Calculated properties

We ran HISS on a peroxo species hosting self-trapped holes (charge state +2) in amorphous In-Ga-Zn-O (cation composition 1:1:2) (on atoms within a few Å of an O site at the VBM, initial bond lengths O–Ga 1.82 Å and O–Zn 1.90, 2.03, 2.22 Å) (remark: a learned potential made the glass; not checked against measurements, and a related check on crystals missed; one site in one model) and found that its (2+/0) CTL below the CBM is 2.29 eV and its (2+/0) CTL above the VBM is 1.08 eV.

We ran r²SCAN-D4/SMD//B3LYP-D4 with 12 explicit outer waters on the reaction [Ge(OH)<sub>6</sub>]²⁻ + H<sub>2</sub>O<sub>2</sub> ⇌ [Ge(HO<sub>2</sub>)(OH)<sub>5</sub>]²⁻ + H<sub>2</sub>O in aqueous solution (ligand, in any protonation state: peroxide) (remark: not checked against measurements, and ωB97M-V/SMD's mean absolute error on binding constants is 1.8 log units) and found that its log K<sub>eq</sub> at 25 °C is 3.2.

We ran B2GP-PLYP-D3(BJ)//ωB97X-D3(BJ) on the gas-phase dissociative electron attachment e⁻ + AsEt → As⁻ + C2H5 (remark: not checked against measurements) and found that its thermodynamic energy threshold E<sub>thr</sub> at 0 K is 1.49 eV.

When O adatom on Mo(110) already carrying 5.3 C atoms/nm² (in-plane cell area 1.12 nm²) is calculated with rev-vdW-DF2 (remark: the surface itself rearranges; the layer rearranges into a lower form than its reference), the smallest bond length between O of the adsorbate and Mo of the surface is 2.00 angstrom.